First-principles data

Calculations on the reaction Ru(tmm)(CO)3 → Ru(tmm)(CO)2* + CO* (Ru(tmm)(CO)3 = tricarbonyl(trimethylenemethane)ruthenium) at a full inhibitor layer of octylphosphonic acid (bound by OctPO3H2 → PC8H18O3* + ½ H2; 5.0 per nm²), less one molecule per cell, on clean TiN(100) (at a gas pressure of 10 Pa, in a 1.78 nm² simulation cell) with transition-state theory on r2SCAN+rVV10 (remark: not checked against measurements; from a constrained structure, not a true saddle; its electronic state is in doubt; with estimated vibrations) yield an Arrhenius activation energy for reaction from the adsorbed state (250 °C) of 3.42 eV, a log₁₀ of the Arrhenius prefactor for the surface reaction starting from the adsorbed state, in s⁻¹, at 250 °C of 11.3 and a log10 of the rate constant from the adsorbed state in s⁻¹ at 250 °C of -21.6.
Calculations on the reaction MoO2Cl2 → MoO2Cl2* (between the inhibitors) at a full inhibitor layer of butanethiol (bound by BuSH → C4H9S* + ½ H2; 6.1 per nm²), less one molecule per cell, on bare tungsten(110) (at a gas pressure of 10 Pa, in a 1.48 nm² simulation cell) with transition-state theory on rev-vdW-DF2//r2SCAN+rVV10 (remark: not checked against measurements; from a constrained structure, not a true saddle; the adsorbed precursor is ionized, so this holds only at about one per cell; the inhibitors move aside, over an unknown barrier; the reference layer relaxed to a lower form; the top may be a constrained point on the way into the layer; with estimated vibrations) yield an Arrhenius activation energy for reaction from the adsorbed state (400 °C) of 0.37 eV and a log10 of the rate constant from the adsorbed state in s⁻¹ at 400 °C of 9.4.
With transition-state theory on r2SCAN+rVV10, we obtain for the reaction Mo(PhEt)(PhEt·H)* + H2 → MoH(PhEt)(PhEt·H)* + H* (with that H on an atom that held the fragment, and then MoC16H22 leaves to the gas) on amorphous SiO2 with 4.1 OH per nm², carrying the product of O-H* + Mo(PhEt)2 → O-Mo(PhEt)(PhEt·H)* (1.45 nm² cell, gas at 10 Pa) (remark: not checked against measurements; a lower path may exist; an approximate top, which may be no true saddle; one patch of a glass that a learned potential made; the precursor's own reaction is doubtful; the saddle covers only part of the step; the slab has a lower form) an Arrhenius activation energy for reaction from the adsorbed state (250 °C) of 0.98 eV, a log₁₀ of the Arrhenius prefactor for the surface reaction starting from the adsorbed state, in s⁻¹, at 250 °C of 11.1, a log10 of the rate constant from the adsorbed state in s⁻¹ at 250 °C of 1.7, a log10 of the backward rate constant (s⁻¹) at 250 °C of 4.3 and a log10 of the reactive sticking probability at 250 °C of -11.3.
Calculations on the reaction [C4H9O3P]H* + MoO2Cl2 → [C4H9O3P]MoO2Cl* + HCl at a full inhibitor layer of butylphosphonic acid (bound by BuPO3H2 + OH* → PC4H10O3* + H2O; 1.4 per nm²), less one molecule per cell, on amorphous WO3 with 4.1 OH per nm² (a model of tungsten's native oxide) (1.46 nm² cell, gas at 10 Pa) with transition-state theory on HSE06-D3(BJ)//r2SCAN+rVV10 (remark: not checked against measurements; a lower path may exist; from a constrained structure, not a true saddle; one patch of a glass that a learned potential made; the products lie above the transition state; with estimated vibrations) yield an Arrhenius activation energy for reaction from the adsorbed state (400 °C) of 0.72 eV, a log10 of the rate constant from the adsorbed state in s⁻¹ at 400 °C of 7.8 and a log10 of the reactive sticking probability at 400 °C of -3.3.
Calculations on the reaction Hf(NMe2)4 → C8H23HfN4* + H* (by C-H scission; Hf(NMe2)4 = tetrakis(dimethylamido)hafnium) at a full inhibitor layer of butanal (bound by butanal → C4H7O* + ½ H2; 6.1 per nm²), less one molecule per cell, on bare cobalt(0001) (at a gas pressure of 10 Pa, in a 1.47 nm² simulation cell) with transition-state theory on rev-vdW-DF2//r2SCAN+rVV10 (remark: not checked against measurements; an unconfirmed saddle; the inhibitors move aside, over an unknown barrier; the reference layer relaxed to a lower form; with estimated vibrations) yield an Arrhenius activation energy for reaction from the adsorbed state (250 °C) of 1.85 eV, a log10 of the rate constant from the adsorbed state in s⁻¹ at 250 °C of -7.9 and a log10 of the reactive sticking probability at 250 °C of -22.7.
Calculations on the reaction Ru(acac)3 → C15H20O6Ru* + H* (by C-H scission; Ru(acac)3 = tris(acetylacetonato)ruthenium) at a full inhibitor layer of acetic acid (bound by AcOH → C2H3O2* + ½ H2; 7.6 per nm²) on bare Ru(0001) (1.57 nm² cell, gas at 10 Pa) with transition-state theory on rev-vdW-DF2//r2SCAN+rVV10 (remark: not checked against measurements; a higher saddle may lie on the way; the inhibitors move aside, over an unknown barrier; with estimated vibrations) yield an Arrhenius activation energy for reaction from the adsorbed state (250 °C) of 2.62 eV, a log10 of the rate constant from the adsorbed state in s⁻¹ at 250 °C of -16.2 and a log10 of the reactive sticking probability at 250 °C of -31.4.
Calculations on the reaction N-H* + RuO4 → N-RuO3(OH)* (with one of the surface's N pulled off it and onto the Ru in the product's settled form) on aminated monoclinic HfO2(001) with 3.8 × 10¹⁴ cm⁻² bridging NH2 and 3.8 × 10¹⁴ cm⁻² bridging OH (at a gas pressure of 10 Pa, in a 1.06 nm² simulation cell) with transition-state theory on optB88-vdW//r2SCAN+rVV10 (remark: r2SCAN+rVV10 missed its lab check on sticking probabilities; includes a rearrangement of the surface; the slab has a lower form) yield an Arrhenius activation energy for reaction from the adsorbed state (250 °C) of 1.44 eV, a log10 of the rate constant from the adsorbed state in s⁻¹ at 250 °C of 0.2 and a log10(r_fwd / s⁻¹) per site at 250 °C, reverse reaction neglected of -5.5.
Calculations on the reaction [C6H6N]* + Si2Cl6 → Cl* + [C6H6N]Si(SiCl3)Cl2 at a full inhibitor layer of aniline (bound by aniline → C6H6N* + ½ H2; 5.4 per nm²) on bare Cu(111) (1.48 nm² cell, gas at 10 Pa) with transition-state theory on r2SCAN+rVV10 (remark: not checked against measurements; a higher saddle may lie on the way; a surface atom is drawn up, over an unknown barrier; an inhibitor lifts off the surface, over an unknown barrier; an unconfirmed saddle; with estimated vibrations) yield an Arrhenius activation energy for reaction from the adsorbed state (400 °C) of 1.96 eV, a log₁₀ of the Arrhenius prefactor for the surface reaction starting from the adsorbed state, in s⁻¹, at 400 °C of 13.0, a log10 of the rate constant from the adsorbed state in s⁻¹ at 400 °C of -1.6, a log10 of the backward rate constant (s⁻¹) at 400 °C of 1.2 and a log10 of the reactive sticking probability at 400 °C of -17.1.
Calculations on the reaction Ru(EtCp)2 → C14H17Ru* + H* (by C-H scission, and then H2O leaves to the gas; Ru(EtCp)2 = bis(ethylcyclopentadienyl)ruthenium) at a full inhibitor layer of 3-hexyne (bound by hexyne + H* → C6H11*; 2.8 per nm²), less one molecule per cell, on native copper oxide modeled as Cu2O(100) with 5.6 bridging OH nm⁻² (at a gas pressure of 10 Pa, in a 1.43 nm² simulation cell) with transition-state theory on HSE06-D3(BJ)//r2SCAN+rVV10 (remark: not checked against measurements; with estimated vibrations) yield an Arrhenius activation energy for reaction from the adsorbed state (250 °C) of 1.44 eV, a log10 of the rate constant from the adsorbed state in s⁻¹ at 250 °C of -0.4 and a log10 of the reactive sticking probability at 250 °C of -8.3.
With transition-state theory on optB88-vdW//r2SCAN+rVV10, we obtain for the reaction Si-H* + RuO4 → Si-(RuO4·H)* on Si(110) slab with one H adsorbed on each Si atom of the top layer (at a gas pressure of 10 Pa, in a 1.25 nm² simulation cell) (remark: r2SCAN+rVV10 missed its lab check on sticking probabilities; a lower path may exist; a lower, reacted state exists; an electron probably moves on adsorption) an Arrhenius activation energy for reaction from the adsorbed state (250 °C) of 0.11 eV and a log10 of the rate constant from the adsorbed state in s⁻¹ at 250 °C of 10.9.
Calculations on the reaction MoH(C5H5)2* + H2 → MoH2(C5H5)2* + H* (with that H on an atom that held the fragment, and then MoC10H12 leaves to the gas) on β-Si3N4(0001) with 6.0 OH and 6.0 NH per nm², carrying the product of O-H* + MoCp2H2 → O-MoH(C5H5)2* + H2 (at a gas pressure of 10 Pa, in a 1.50 nm² simulation cell) with transition-state theory on optB88-vdW//r2SCAN+rVV10 (remark: not checked against measurements; the slab has a lower form) yield an Arrhenius activation energy for reaction from the adsorbed state (250 °C) of 1.37 eV, a log10 of the rate constant from the adsorbed state in s⁻¹ at 250 °C of -2.7, a log10 of the backward rate constant (s⁻¹) at 250 °C of -0.1, an Arrhenius-form activation energy for release of the gaseous product from the surface at 250 °C of 0.90 eV, a log10 of the desorption rate constant of the gaseous product in s⁻¹ at 250 °C of 9.7 and a log10 of the reactive sticking probability at 250 °C of -15.1.
Calculations on the reaction C6H9* + H2 → hexyne + H* at a full inhibitor layer of 3-hexyne (bound by hexyne → C6H9* + H*; 2.6 per nm²) on clean (001) surface of C54-type TiSi2 (at a gas pressure of 10 Pa, in a 1.57 nm² simulation cell) with transition-state theory on rev-vdW-DF2//r2SCAN+rVV10 (remark: r2SCAN+rVV10 missed its lab check on layers' densities and losses; the slab has a lower form) yield an Arrhenius activation energy for reaction from the adsorbed state (250 °C) of 0.64 eV, a log10 of the rate constant from the adsorbed state in s⁻¹ at 250 °C of 6.4 and a log10 of the reactive sticking probability at 250 °C of -13.3.
Calculations on the reaction SiMe3(NMe2) → C5H14NSi* + H* (by C-H scission, on the surface's metal atoms; SiMe3(NMe2) = (dimethylamino)trimethylsilane) on bare cubic TaN(100), distorted (1.54 nm² cell, gas at 10 Pa) with transition-state theory on rev-vdW-DF2//r2SCAN+rVV10 (remark: this method missed its lab check on sticking probabilities; a structure isn't fully relaxed; its electronic state is in doubt; the ideal slab's distortion is peculiar to this cell) yield an Arrhenius activation energy for reaction from the adsorbed state (250 °C) of 0.60 eV, a log10 of the rate constant from the adsorbed state in s⁻¹ at 250 °C of 6.7, a log10 of the backward rate constant (s⁻¹) at 250 °C of -3.6 and a log10 of the reactive sticking probability at 250 °C of -3.5.
Calculations on the reaction O-H* + Ru(EtCp)2 → O-Ru(EtCp)* + EtCpH (Ru(EtCp)2 = bis(ethylcyclopentadienyl)ruthenium) at a full inhibitor layer of (dimethylamino)trimethylsilane (bound by SiMe3(NMe2) + H* → SiC3H9* + C2H7N; 3.3 per nm²), less one molecule per cell, on Si0.5Ge0.5(100):OH,H with OH on Si and H on Ge in each dimer, alternating sides along the row (at a gas pressure of 10 Pa, in a 1.22 nm² simulation cell) with transition-state theory on r2SCAN+rVV10 (remark: not checked against measurements; one random arrangement of the alloy; with estimated vibrations) yield an Arrhenius activation energy for reaction from the adsorbed state (250 °C) of 2.27 eV, a log₁₀ of the Arrhenius prefactor for the surface reaction starting from the adsorbed state, in s⁻¹, at 250 °C of 12.3, a log10 of the rate constant from the adsorbed state in s⁻¹ at 250 °C of -9.5, a log10 of the backward rate constant (s⁻¹) at 250 °C of 12.3 and a log10 of the reactive sticking probability at 250 °C of -19.9.
Calculations on the reaction Ru(EtCp)2 → C14H17Ru* + H* (by C-H scission, and then H2O leaves to the gas; Ru(EtCp)2 = bis(ethylcyclopentadienyl)ruthenium) at a full inhibitor layer of pyridine (bound by pyridine → pyridine*; 1.9 per nm²) on disordered RuO2 layer on Ru(0001), with 3.8 OH per nm² (a model of ruthenium's native oxide) (1.57 nm² cell, gas at 10 Pa) with transition-state theory on optB88-vdW//r2SCAN+rVV10 (remark: not checked against measurements; its electronic state is in doubt; one patch of a glass that a learned potential made; the reference layer relaxed to a lower form; with estimated vibrations) yield an Arrhenius activation energy for reaction from the adsorbed state (250 °C) of 1.29 eV, a log10 of the rate constant from the adsorbed state in s⁻¹ at 250 °C of 1.1, a log10 of the backward rate constant (s⁻¹) at 250 °C of 9.9, an Arrhenius-form activation energy for release of the gaseous product from the surface at 250 °C of 0.54 eV, a log10 of the desorption rate constant of the gaseous product in s⁻¹ at 250 °C of 8.2 and a log10 of the reactive sticking probability at 250 °C of -6.5.
With transition-state theory on optB88-vdW//r2SCAN+rVV10, we obtain for the reaction Ru(cymene)(chd·H)* + H2 → RuH(cymene)* + chd·H2 on hydroxylated monoclinic ZrO2(-111), with 4.5 bridging OH per nm², carrying the product of O-H* + Ru(cymene)(chd) → O-Ru(cymene)(chd·H)* (1.33 nm² cell, gas at 10 Pa) (remark: not checked against measurements; a lower path may exist) an Arrhenius activation energy for reaction from the adsorbed state (250 °C) of 0.74 eV, a log10 of the rate constant from the adsorbed state in s⁻¹ at 250 °C of 5.5, a log10 of the backward rate constant (s⁻¹) at 250 °C of 12.2 and a log10 of the reactive sticking probability at 250 °C of -12.5.
Calculations on the reaction Mo(C6H6)(C6H6·H)* + H2 → Mo(C6H6·H)(H2)* + C6H6 (with the co-reactant's H-H bond parted) on amorphous Ta2O5 with 4.7 OH per nm², carrying the product of O-H* + Mo(C6H6)2 → O-Mo(C6H6)(C6H6·H)* (1.27 nm² cell, gas at 10 Pa) with transition-state theory on HSE06-D3(BJ)//r2SCAN+rVV10 (remark: not checked against measurements; a lower path may exist; from a constrained structure, not a true saddle; one patch of a glass that a learned potential made; the slab has a lower form; with estimated vibrations) yield an Arrhenius activation energy for reaction from the adsorbed state (250 °C) of 0.92 eV, a log10 of the rate constant from the adsorbed state in s⁻¹ at 250 °C of 2.7 and a log10 of the reactive sticking probability at 250 °C of -10.2.
With transition-state theory on rev-vdW-DF2//r2SCAN+rVV10, we obtain for the reaction MoF6 → MoF5* + F* at a full inhibitor layer of butanal (bound by butanal → C4H7O* + ½ H2; 5.9 per nm²) on bare molybdenum(110) (at a gas pressure of 10 Pa, in a 1.54 nm² simulation cell) (remark: not checked against measurements; each molecule is taken to wait as the bound ion; from a constrained structure, not a true saddle; the adsorbed precursor is ionized, so this holds only at about one per cell; the inhibitors move aside, over an unknown barrier; the top may be a constrained point on the way into the layer; with estimated vibrations) an Arrhenius activation energy for reaction from the adsorbed state (400 °C) of 1.71 eV, a log10 of the rate constant from the adsorbed state in s⁻¹ at 400 °C of -0.6 and a log10(r_fwd / s⁻¹) per site at 400 °C, reverse reaction neglected of -2.9.